DFT results

[HSE06] BeCd2ZnAs8 (C222): theoretical direct band gap = 1.77 eV
[r²SCAN+U] NiPd3O4 (Pmmm): magnetic moment = 0.00 μB/atom
[MPB, on r²SCAN+rVV10 with the gap of HSE06] Ga3Mo4Se10S (#150): minimum waveguide pitch (two guides, λ = 1550 nm) = 997 nm
[r2SCAN] Co3RhSi8 (Pm-3m): width of the spectral range with hyperbolic behavior = 0.00 eV, metric chroma (C*) = 5, CIE 1976 lightness (L*) = 62, a* (+ red, − green) = 3, CIE 1976 colour parameter b* = -4, plasma energy (minimum over polarisation directions) = 5.53 eV
[r2SCAN] Tl2Ta3NbO11 (thallium tantalum niobium oxide) (#15): density = 9.39 g/cm³, decomposition energy ΔE_d (compound minus competing phases) = 8 meV per atom, cohesive energy = 6.56 eV atom⁻¹
[r²SCAN+D4] CdSb2I2 (#166): formation energy from the elements = -0.39 eV atom⁻¹
[G0W0 with spin-orbit coupling] CdI2-type HfSe2: theoretical band-gap energy = 1.06 eV [measured: band gap = 1.1 eV]
[r2SCAN] Cs2NaAs3O9 (P21/c): B_0 = 26 GPa
[r2SCAN] Li4Cu2O (P4/nmm): shear elastic modulus = 35 GPa, elastic modulus (E) = 91 GPa
[r²SCAN+rVV10] Ba3GeO4 (Pmn21): density = 5.75 g/cm³, decomposition energy ΔE_d (compound minus competing phases) = 134 meV per atom, cohesive energy = 5.29 eV atom⁻¹
[r²SCAN+rVV10 with independent particles and HSE06's gap] GaPHI (#156): difference in optical absorption threshold between polarizations = 1.84 eV, IPA optical dielectric constant = 5.79, maximum theoretical power conversion efficiency (PCE) of a solar absorber layer 500 nm thick = 18.0 %, optical absorption coefficient α at 589 nm = 0.70 per μm
[r²SCAN+rVV10] CdIn5O8 (F-43m), (211) surface: specific surface energy = 1.16 J/m2
[r²SCAN+rVV10] LiBiSe2 (lithium bismuth selenide) (#156): density = 5.94 g/cm³, decomposition energy ΔE_d (compound minus competing phases) = 22 meV per atom, cohesive energy = 3.20 eV atom⁻¹
[r²SCAN, for the best-conducting or the mean polarisation] La8Ti3W13O51 (lanthanum titanium tungsten oxide) (#156), wavelength: 633, thickness: 10: energy ħω_pl of the lowest plasma resonance (highest-conductivity or mean polarisation) = 2.01 eV
[r²SCAN+rVV10] PrNdTe2 (praseodymium neodymium telluride) (#160): formation energy from the elements = -1.69 eV atom⁻¹
[r2SCAN] NiGaSi (nickel gallium silicide) (#216): density = 6.26 g/cm³, decomposition energy ΔE_d (compound minus competing phases) = 23 meV per atom, cohesive energy = 4.41 eV atom⁻¹, total DOS at the Fermi energy = 0.30 per eV per atom